Simulation summary

r²SCAN+rVV10 gives TlF in I4/m an energy of formation of -1.82 eV per atom. In the lab, TlF (rhomb, Pbcm) shows a formation enthalpy of -325.5 kJ/mol (298 K). r²SCAN+rVV10 predicts that PdCuBiO4 in C2/c has a bulk modulus of 161 GPa. HSE06 gives HgSiH4 in P2_1/m a computed least direct gap of 3.99 eV. r2SCAN gives MgMnSe2 in Pmma a largest atomic moment of 4.39 μB, a magnetisation of 0.00 T and a lead of parallel spins over the best other order of -106 meV per magnetic atom. HSEsol predicts that LiSbBr6 in R-3 has a net moment of 0.00 μB per atom. r2SCAN predicts that Be4Ni5Mo in P4/mmm has a density of 7.44 g/cm³, an energy above competing phases of 3 meV/atom, a cohesive energy of 4.78 eV/atom and a states at Fermi level of 0.39 per eV per atom. r2SCAN gives Cr4Se4Cl3F in R3m an energy of formation of -1.28 eV per atom. PBE gives Ti2La2SrO7 in I4/mmm a density of 5.95 g/cm³, an energy above competing phases of 29 meV/atom, a cohesive energy of 6.68 eV/atom and a states at Fermi level of 0.39 per eV per atom. r²SCAN+U predicts that NiGeF6 in R-3 has an energy of formation of -2.55 eV per atom. r2SCAN gives Pb6Cr2O9 in R32 a net moment of 0.00 μB per atom. PBE predicts that V11Ga2Al3 in P-4m2 has a density of 5.82 g/cm³, an energy above competing phases of 1 meV/atom, a cohesive energy of 4.86 eV/atom and a states at Fermi level of 1.36 per eV per atom. PBE predicts that SnInNb6 in F4_132 has a density of 8.71 g/cm³, an energy above competing phases of 15 meV/atom, a cohesive energy of 6.00 eV/atom and a states at Fermi level of 1.91 per eV per atom. r2SCAN predicts that PtLaSi in I4_1md has a mismatch between the filled Pt d states and copper's of 0.56 eV. r2SCAN predicts that Ba2CaBiO6 in Fm-3m (remark: the crystal is unstable) has an energy to give off O2 of -1.63 eV per molecule. r2SCAN predicts that FeW2B6 in R-3m has an energy of formation of -0.25 eV per atom. r2SCAN gives Gd3SbO7 in Cmcm a net moment of 0.00 μB per atom. r2SCAN predicts that AuEuSi in I4_1md has a volume of 22.8 Å³ per atom. PBE predicts that La3AlC in Pm-3m has a density of 5.37 g/cm³, an energy above competing phases of 54 meV/atom, a cohesive energy of 4.98 eV/atom and a states at Fermi level of 0.79 per eV per atom. PBE predicts that HBSO5 in I212121 has a net moment of 0.00 μB per atom. the learned potential PET-MAD gives BaLiCl3 in Cmcm a height above the crystal of the lowest other structure found, as a learned potential alone relaxes both of -6 meV per atom. r²SCAN+U predicts that FeNa3O4 in I-42m has a volume of 13.7 Å³ per atom. r2SCAN gives Pb3Cs2S4 in R3 a volume of 40.5 Å³ per atom. an optimally tuned hybrid (PBE-based) gives chalcopyrite MgSiP2 in I-42d a computed excess of the least direct gap over the band gap, by the optimally tuned hybrid of 0.00 eV, a tuned share of exact exchange at short range of 25.3 % and a spread of the Wannier function that it's tuned on of 2.95 Å². r2SCAN predicts that CsSrOsO4 in P4/nmm has a net moment of 0.00 μB per atom. r²SCAN+rVV10 gives ThCa2O4 in Pbam a net moment of 0.00 μB per atom. r²SCAN+rVV10 predicts that Sn2Ti5Se12 in C2/m has a density of 5.02 g/cm³, an energy above competing phases of 39 meV/atom and a cohesive energy of 4.46 eV/atom. r2SCAN predicts that Be3W2V in P6_3/mmc has a density of 10.66 g/cm³, an energy above competing phases of 217 meV/atom, a cohesive energy of 5.37 eV/atom and a states at Fermi level of 0.47 per eV per atom. PBE predicts that GeSiO4 in R3 (compare: mixture) has a volume in PBE of 19.68 Å³ per atom and a formation energy in PBE of -2.169 eV per atom. r²SCAN+U predicts that PdNi4O5 in R-3m has a largest atomic moment of 1.66 μB and a magnetisation of 0.00 T. r2SCAN gives MgCuLiF6 in P-31c an energy of formation of -2.71 eV per atom. the RPA on the volume (on PBEsol's orbitals) gives SnCdFr2Te4 in I-42m a volume by the RPA of 40.08 Å³ per atom. r²SCAN+U gives V4MgO5 in P3m1 a volume of 9.9 Å³ per atom.